Simulation summary

Calculations on MnAlF5 (No. 71) ((100) plane strained biaxially by +2.4%, remaining dimensions unchanged) with HSE06 (remark: without LO-TO splitting) yield a highest Γ-point phonon frequency of 651 cm^-1.
Calculations on WPd2Ag (No. 123) (under biaxial strain of -0.75% in the (001) plane) with EAM (force field) (remark: without LO-TO splitting) yield a highest Γ-point phonon frequency of 187 cm^-1.
With SevenNet-l3i5 (machine-learned potential), we obtain for Ti3HfCN3 (P4/mmm) (remark: without LO-TO splitting) a highest Γ-point phonon frequency of 700 cm^-1.
Calculations on Sr2CaAl3 (No. 123) with SevenNet-0 (machine-learned potential) (remark: without LO-TO splitting) yield a highest Γ-point phonon frequency of 211 cm^-1.
Calculations on TaPt (No. 123) with WC (remark: without LO-TO splitting) yield a highest Γ-point phonon frequency of 163 cm^-1.
Calculations on CrCoNi2 (No. 123) (constrained to the CrCoPt2 lattice) with HSE06 (remark: without LO-TO splitting) yield a highest Γ-point phonon frequency of 233 cm^-1.
With LDA, we obtain for PbGe2Si5 (No. 8) (remark: without LO-TO splitting) a highest Γ-point phonon frequency of 500 cm^-1.
Calculations on HgZn2SeTe2 (No. 44) ([010] axis strained by +1%, remaining dimensions unchanged) with HSE06 (remark: without LO-TO splitting) yield a highest Γ-point phonon frequency of 192 cm^-1.